Simulation summary

rVV10 run on Sn3PtS8 [No. 164], constrained to the Sn3PtSe8 lattice finished: elastic tensor component C13 = -0.39 GPa, elastic tensor component C33 = 1.74 GPa, elastic tensor component C44 = 6.38 GPa, νH = 0.111
PBE0 run on ordered Hf0.25Zr0.5Ti0.25O2 [No. 3], P2-type order, 25% pairs of dissimilar atoms finished: calculated energy band gap = 5.31 eV